First-principles data

| Compound | Case | Method | Remark | Result |
|---|---|---|---|---|
| regular aluminum–tin bond near the interface of amorphous Al2O3 on SnO(001) | 0.7 Å into the SnO from interface 1, total charge 0, reaction: Al-Sn + HF → Al-F + H-Sn | RPBE | one path at one site in one model; may include a change elsewhere in the stack; the end differs between HSE06 and r2SCAN; not checked against measurements | energy of the final state with respect to the neutral site plus free HF 0.71 eV |
| paratellurite (tellurium(IV) oxide) | Pd interstitial defect, dopant-favourable growth limit, μ_Pd − μ_Pd(elemental) = -0.07 eV | r2SCAN with HSE06 band edges | a lower state may be missing; an unsure finite-size correction; not checked against measurements | ΔEf(q = +4) with the Fermi energy at the VBM -2.61 eV; ΔEf(q = +3) with the Fermi energy at the VBM -2.10 eV |
| Zr-O scission by HO2⁻(aq) (no O-O scission in the anion, ZrO2 modeled as the cluster Zr(OH)3-OZr(OH)3) | pathway with the entering group first bound to the metal, at 1 M etchant with 3 more explicit waters | ωB97M-V/SMD//B3LYP-D4 | this method missed its lab check; in ωB97M-V/SMD it lies below a neighboring minimum, so is no barrier from that side; includes the metal's uptake of water; the metal may hold too few waters; forms with a further bridge, which can be much lower, were left out | free energy of the hydrogen-transfer transition state TS2 with respect to the isolated reactants at 25 °C -124.9 kJ/mol |
| clean GaN(10-10) slab | surface Ga atom (bonded to 3 N, and to Cl of the adsorbate; level with the adsorbate-free surface's top heavy atom) beside reacted HCl (split into Cl (on Ga) and H (on N)), at a coverage of 1.01/nm² | PBEsol ΔSCF on r2SCAN+rVV10 geometries | its lab check passed, but had no case like this; its calibration, in a metal, may not carry over; other products may be lower | BE(Ga 2p3/2) relative to E_vac of the surface prior to adsorption (single-line experimental calibration) 1122.03 eV |